the gas-phase dissociative ionization e⁻ + AlMe(NEt2) → AlMe⁺ + NEt2 + 2 e⁻ by ωB97M-V//ωB97X-D3(BJ) (remark: not checked against measurements) → 0 K thermochemical threshold energy 9.90 eV
gas-phase dissociative ionization e⁻ + PMe2(NHtBu) → PMe(NHtBu)⁺ + CH3 + 2 e⁻ by PBE0-D3(BJ)//ωB97X-D3(BJ) (remark: not checked against measurements) → 0 K thermochemical threshold energy 9.07 eV
gas-phase dissociative electron attachment e⁻ + borazine → H5B3N3 (SMILES [B]1NBNBN1) + H⁻ by ωB97M-V//ωB97X-D3(BJ) (remark: not checked against measurements) → 0 K thermochemical threshold energy 3.90 eV
gas-phase dissociative electron attachment e⁻ + InH2(SMe) → InH2 + SMe⁻ by r2SCAN-D4//ωB97X-D3(BJ) (remark: not checked against measurements) → 0 K thermochemical threshold energy 1.29 eV
NCO⁻ formation from Al(NCO)2 by gas-phase DEA with loss of neutral Al(NCO) by PBE0-D3(BJ)//ωB97X-D3(BJ) (remark: not checked against measurements) → 0 K thermochemical threshold energy -0.09 eV
dissociative electron ionisation of an isolated SiH3 molecule into SiH2⁺, atomic hydrogen and 2 outgoing electrons by PBE0-D3(BJ)//ωB97X-D3(BJ) (remark: not checked against measurements) → 0 K thermochemical threshold energy 11.96 eV
dissociative attachment process e + SrH2 → H + SrH⁻ in the gas phase by B2GP-PLYP-D3(BJ)//ωB97X-D3(BJ) (remark: not checked against measurements) → 0 K thermochemical threshold energy 1.47 eV
Br⁻ production by DEA to gas-phase SiBr3 with SiBr2 as the neutral fragment by CCSD(T)//ωB97X-D3(BJ) (remark: not checked against measurements) → 0 K thermochemical threshold energy -1.16 eV
the gas-phase ion-pair formation e⁻ + HfF2Cl → HfFCl⁺ + F⁻ + e⁻ by B2GP-PLYP-D3(BJ)//ωB97X-D3(BJ) (remark: not checked against measurements) → 0 K thermochemical threshold energy 10.98 eV
OH⁻ formation from SnCl(OH)2 by gas-phase DEA with loss of neutral SnCl(OH) by r2SCAN-D4//ωB97X-D3(BJ) (remark: not checked against measurements) → 0 K thermochemical threshold energy 0.26 eV
dissociative (e,2e) ionization of gas-phase La(NH2)3 to NH2⁺ and neutral La(NH2)2 by B2GP-PLYP-D3(BJ)//ωB97X-D3(BJ) (remark: not checked against measurements) → 0 K thermochemical threshold energy 15.06 eV
gas-phase dissociative electron attachment e⁻ + Y(EtCp)2 → Y(EtCp) + EtCp⁻ by PBE0-D3(BJ)//ωB97X-D3(BJ) (remark: not checked against measurements; a ground state's spin is unsure) → 0 K thermochemical threshold energy 2.60 eV
dissociative attachment process e + CHF2O → H + COF2⁻ in the gas phase, parent molecule: difluoromethoxy radical by PBE0-D3(BJ)//ωB97X-D3(BJ) (remark: not checked against measurements) → 0 K thermochemical threshold energy 0.18 eV
the gas-phase dissociative electron attachment e⁻ + ScHEt2 → ScHEt + C2H5⁻ by PBE0-D3(BJ)//ωB97X-D3(BJ) (remark: not checked against measurements) → 0 K thermochemical threshold energy 3.15 eV
dissociative attachment process e + ZnClI → I + ZnCl⁻ in the gas phase by CCSD(T)//ωB97X-D3(BJ) (remark: not checked against measurements) → 0 K thermochemical threshold energy 1.14 eV
the gas-phase dissociative electron attachment e⁻ + HfBr3 → HfBr2⁻ + Br by CCSD(T)//ωB97X-D3(BJ) (remark: not checked against measurements) → 0 K thermochemical threshold energy 2.97 eV
H⁻ production by DEA to gas-phase InH3(C2H4) with InH2(C2H4) as the neutral fragment by PBE0-D3(BJ)//ωB97X-D3(BJ) (remark: not checked against measurements) → 0 K thermochemical threshold energy 2.19 eV
dissociative (e,2e) ionization of gas-phase CH2NH2 to CH2⁺ and neutral NH2, parent molecule: aminomethyl radical by ωB97M-V//ωB97X-D3(BJ) (remark: not checked against measurements) → 0 K thermochemical threshold energy 14.68 eV
dissociative attachment process e + GeClBr3 → Cl + GeBr3⁻ in the gas phase by CCSD(T)//ωB97X-D3(BJ) (remark: not checked against measurements) → 0 K thermochemical threshold energy -0.17 eV
dissociative electron ionisation of an isolated SO(OH) molecule into S(OH)⁺, atomic oxygen and 2 outgoing electrons by PBE0-D3(BJ)//ωB97X-D3(BJ) (remark: not checked against measurements) → 0 K thermochemical threshold energy 14.33 eV
dissociative electron ionisation of an isolated WCl5(OH) molecule into WCl4(OH)⁺, atomic chlorine and 2 outgoing electrons by ωB97M-V//ωB97X-D3(BJ) (remark: not checked against measurements) → 0 K thermochemical threshold energy 10.44 eV
gas-phase reaction e + SiHF2I → SiHF2 + I⁺ + 2e by ωB97M-V//ωB97X-D3(BJ) (remark: not checked against measurements) → 0 K thermochemical threshold energy 13.66 eV
gas-phase dissociative ionization e⁻ + MoCp2H → MoCp2⁺ + H + 2 e⁻ by ωB97M-V//ωB97X-D3(BJ) (remark: not checked against measurements) → 0 K thermochemical threshold energy 8.48 eV
gas-phase dissociative electron attachment e⁻ + Ir(C5Me5)(C2H4) → Ir(C2H4)⁻ + C5Me5 by r2SCAN-D4//ωB97X-D3(BJ) (remark: not checked against measurements; a ground state's spin is unsure) → 0 K thermochemical threshold energy 3.23 eV
dissociative (e,2e) ionization of gas-phase GeCl2(CO) to CO⁺ and neutral GeCl2 by B2GP-PLYP-D3(BJ)//ωB97X-D3(BJ) (remark: not checked against measurements) → 0 K thermochemical threshold energy 14.17 eV
dissociative ionization of gaseous SiH(NH2)2 to SiH(NH2)⁺ + NH2 + 2e⁻ by electron impact by r2SCAN-D4//ωB97X-D3(BJ) (remark: not checked against measurements) → 0 K thermochemical threshold energy 11.13 eV
dissociative attachment process e + InH2Cl → H + InHCl⁻ in the gas phase by ωB97M-V//ωB97X-D3(BJ) (remark: not checked against measurements) → 0 K thermochemical threshold energy 0.77 eV
dissociative electron ionisation of an isolated LaOBr molecule into LaO⁺, atomic bromine and 2 outgoing electrons by PBE0-D3(BJ)//ωB97X-D3(BJ) (remark: not checked against measurements) → 0 K thermochemical threshold energy 9.58 eV
gas-phase ion-pair formation e⁻ + CH3C≡CH → CH2C≡CH⁺ + H⁻ + e⁻, parent molecule: propyne by ωB97M-V//ωB97X-D3(BJ) (remark: not checked against measurements) → 0 K thermochemical threshold energy 11.70 eV
gas-phase reaction e + TiOF → TiO + F⁺ + 2e by ωB97M-V//ωB97X-D3(BJ) (remark: not checked against measurements) → 0 K thermochemical threshold energy 23.37 eV
the gas-phase dissociative ionization e⁻ + SeO(OH) → SeO⁺ + OH + 2 e⁻ by ωB97M-V//ωB97X-D3(BJ) (remark: not checked against measurements) → 0 K thermochemical threshold energy 12.57 eV
gas-phase dissociative electron attachment e⁻ + Ge(NHMe)(NEtMe) → Ge(NEtMe)⁻ + NHMe by r2SCAN-D4//ωB97X-D3(BJ) (remark: not checked against measurements; a ground state's spin is unsure) → 0 K thermochemical threshold energy 2.62 eV